Calculated properties

formula  system  theory  remark  result
α-cristobalite SiO2(101) with 4.9 Q³ silanols/nm²  surface O atom (bonded to Si, and to Hf of the adsorbate; 0.4 Å below the adsorbate-free surface's top heavy atom) beside the adsorbed product of the step O-H* + HfCp(NMe2)3 → O-Hf(NMe2)3* + CpH, surface coverage 0.61 nm⁻²  r²SCAN on r²SCAN+rVV10 geometries  the product may have lower forms  Bader charge of O (ground state) -1.49 e; Bader charge of O (with the core hole, counting its charge) -0.84 e
OH-terminated amorphous Al2O3 (7.2 OH nm⁻²)  surface O atom (bonded to H and 2 Al; donating an H bond to O; 2.5 Å below the adsorbate-free surface's top heavy atom) beside reacted PCl3 (split into Cl2P (on O) and HCl (with H from the slab, with no bond to the surface)), surface coverage 0.90 nm⁻²  r²SCAN on r²SCAN+rVV10 geometries  one small patch, and a learned potential made the glass; the surface is metastable, as it has a lower form; other products may be lower  Bader charge of O (ground state) -1.58 e; Bader charge of O (with the core hole, counting its charge) -0.95 e
m-HfO2  (H_i + Mg_Hf) complex, charge -1, atom: O with 3 Hf at 2.09 to 2.22 Å and 1 Mg at 2.14 Å, 2.1 Å from the defect  r2SCAN meta-GGA  -  Bader charge of O (ground state) -1.39 e; change in the Bader charge of O (from the perfect crystal) -0.04 e